Computed values

Mg3ZnS4 [C2/m], +2.4% biaxial strain in the (010) plane; DFT (PBEsol); hole eff. mass (directional harmonic avg.) 0.650 m₀; E_strained − E_unstrained 9.764 meV/atom; mean biaxial stress (tension positive) 3.815 GPa
LiSb2NbO6 [P4mm]; DFT (PBE); hole eff. mass (directional harmonic avg.) 1.024 m₀
Zn2GeSiN4 [Pc, No. 7]; vdW-DF; hole eff. mass (directional harmonic avg.) 1.091 m₀
Zn2GaAl3O8 [Cm, No. 8], -3% uniaxial strain along [001], other dimensions held; vdW-DF-C09 (remark: doubtful); hole eff. mass (directional harmonic avg.) 1.547 m₀
scandium aluminate perovskite, -3% uniaxial strain along [001]; DFT (PBEsol) (remark: doubtful: the differences between the cells may be largely numerical noise or rounding); hole eff. mass (directional harmonic avg.) 1.132 m₀
Si8CGe7 [C2, No. 5], +1.5% biaxial strain in the (001) plane; r2SCAN meta-GGA; hole eff. mass (directional harmonic avg.) 0.191 m₀
rock-salt rubidium fluoride [Fm-3m, No. 225], -2% biaxial strain in the (110) plane; RPBE+D3 (remark: doubtful); hole eff. mass (directional harmonic avg.) 3.559 m₀
InGa5N6 [Cm, No. 8], -2% biaxial strain in the (001) plane; DFT (PBE); hole eff. mass (directional harmonic avg.) 0.393 m₀; E_strained − E_unstrained 9.762 meV/atom; mean biaxial stress (tension positive) -6.328 GPa